Computed values

HSE12s predicts that Al2Zn2Au5(001) in #12 (20.7 Å thin film) (remark: doubtful: it includes the strain energy of another functional's geometry) has a surface energy of 0.73 J/m2.
GGA-PBEsol predicts that a Sc substitutional on Mg (Sc(Mg)) in Mo3MgS4 in #2 (1 out of 4) (remark: doubtful: the moment doesn't fit the electron count, so bands are partly filled on this k-mesh) has a total spin moment per cell of 0.669 μB and a maximum atom-resolved spin moment of 0.151 μB.